First-principles data

Compound  Space group  System  Theory  Remark  Result
α-quartz SiO2(0001) with 9.7 geminal silanols per nm², after adsorbing 2.8 HCl per nm²  -  1.44 nm² cell  r2SCAN+rVV10  -  vacuum level offset between the modified and unmodified surfaces (modified minus unmodified), referenced to the bulk-like region of the slab 0.49 eV
asymmetric 46.4° grain boundary (12 -11 5)/(16 -3 -5) (Σ29) in fcc Ir  -  -  GGA-PBEsol  not checked against measurements  γ_GB 2.07 J/m2
single Hf adatom on the Hf(0001) surface  -  -  r2SCAN+rVV10  this method missed its lab check on barriers; the slab's magnetism may be an artefact  adatom migration barrier for hopping in the most favorable direction 0.082 eV
elemental silicon  -  point defect Ti_i, charge +2, spin 1, about C3v symmetry, nucleus: Ti with 10 Si at 2.48 to 2.81 Å, part of the defect and with the most spin  HSE  -  N↑ − N↓ in the atom's Voronoi cell 1.301 electrons; s-orbital spin population in the atom's PAW sphere 0.012 electrons; integrated p spin density inside the atomic PAW sphere 0.014 electrons; d contribution to the site's PAW-sphere spin magnetisation 1.114 electrons
amorphous mixed oxide of indium, gallium and zinc in the atomic proportions 2:1:1  -  O atom (bonded to 2 In and 1 Ga at 1.83 to 2.18 Å), defect-free, melt-quenched sample 4  r2SCAN with semicore states  such values missed their lab check; a learned potential made the glass  oxygen-17 quadrupolar coupling C_Q 3.95 MHz
substitutional Pt at the Ni site 4.3 Å below the Al-terminated NiAl(100) surface  -  -  RPBE on rescaled rev-vdW-DF2 geometries  the same calculation in rev-vdW-DF2 missed its lab check on pure metals; the clean slab may be magnetic  E_f(Pt_Ni) vs. solid Pt and FM bulk Ni -0.55 eV
bare molybdenum(110)  -  bis(ethylbenzene)molybdenum adsorbed on a full inhibitor layer of aniline (bound by aniline → C6H6N* + ½ H2; 2.6 per nm²), less one molecule per cell,, in-plane cell area 1.54 nm²  transition-state theory on optB88-vdW//r2SCAN+rVV10  not checked against measurements; a structure isn't fully relaxed; with estimated vibrations  activation energy for molecular desorption from the Arrhenius equation at 250 °C 1.54 eV; base-10 logarithm of the rate constant for desorption of the intact molecule in s⁻¹ at 150 °C 0.6; base-10 logarithm of the rate constant for desorption of the intact molecule in s⁻¹ at 250 °C 4.2; base-10 logarithm of the rate constant for desorption of the intact molecule in s⁻¹ at 350 °C 6.6
titanium mononitride  Fm-3m, No. 225  step running along the [010] direction on the (100) facet, no reconstruction, monolayer-high, from the (601) vicinal surface with 12.6 Å wide terraces  GGA-PBEsol  the same calculation in r2SCAN+rVV10 missed its lab check  ledge formation energy per edge repeat unit 990 meV; ledge energy per unit length 235.2 meV/Å